Calculated properties

GGA-PBEsol predicts that monoclinic Ni₃WGeSi₃ (Pm, no. 6) has an average nearest-neighbor distance at the 12-coordinate W site of 2.711 Å.